First-principles data

Within HISS, AcLuSe3 (actinium lutetium selenide) (Cmcm) is found to have an electron effective mass m* of 0.45 m₀.
Within HISS, Ba2C2Te (C2/m) is found to have an electron effective mass m* of 0.45 m₀.
MgIn2SeS2Te (P1) was studied in r2SCAN meta-GGA, where its electron effective mass m* equals 0.22 m₀.
SrYAgSe3 (strontium yttrium silver selenide) (Cmcm) was studied in r2SCAN+SOC, where its electron effective mass m* equals 0.70 m₀.
NaMgAsO4 (I-4) was studied in DFT (PBEsol), where its electron effective mass m* equals 0.48 m₀.
SrHfAs2O8 (P-3m1) was studied in DFT (PBEsol), where its electron effective mass m* equals 0.47 m₀.
Within TASK, Cs2Mg2Au2SeS3 (Cm) is found to have an electron effective mass m* of 0.48 m₀.
Within DFT (PBEsol), Mg2CdZnO4 (R3m) is found to have an electron effective mass m* of 0.25 m₀.